Calculated properties

Cd2Hg3Te5 (Imm2) by MACE-MPA-0 (machine-learned potential) => compression modulus 35 GPa
Y3Ag2Al7 (R-3m) by MACE-MPA-0 (machine-learned potential) => compression modulus 83 GPa
MgOsO4 (Cmmm) by SevenNet-0+D3(BJ) (machine-learned potential) => compression modulus 135 GPa
ordered Hf2.5Zr0.5PAs (Amm2) by PET-OMat-S (machine-learned potential) (remark: doubtful: it relaxed to a cell whose proportions differ from the given one's by over 8%) => compression modulus 127 GPa
PtCu3Zn (C2/m) by PET-MAD-S 1.6 (machine-learned potential) => compression modulus 146 GPa
MgRuIrSn (F-43m) by PET-OMat-S (machine-learned potential) => compression modulus 171 GPa
Co4Pd5Ni4 (I4/m) by PET-OMat-S (machine-learned potential) => compression modulus 169 GPa
TiAu8 (I4/mmm) by SevenNet-0 (machine-learned potential) => compression modulus 141 GPa
LaCoBC (P4/nmm) by DFT (PBEsol) => compression modulus 139 GPa
Ta4Cr3C7 (R3) by hybrid DFT (HSE06) => compression modulus 293 GPa
TaTi3Cu3 (P6mm) by DFT (r2SCAN) => compression modulus 151 GPa
ordered Ta0.75Nb0.25B (Pm-3m) by hybrid DFT (HSE06) => compression modulus 265 GPa
Y4BSe3 (Cmmm) by DFT (PBEsol) => compression modulus 83 GPa
NaLiTiTeO6 (R3) by MACE-MPA-0 (machine-learned potential) => compression modulus 48 GPa
Pt8AgAu (P2/m) by PET-OMat-S (machine-learned potential) => compression modulus 213 GPa
YSn (P21/m) by DFT (PBEsol) => compression modulus 72 GPa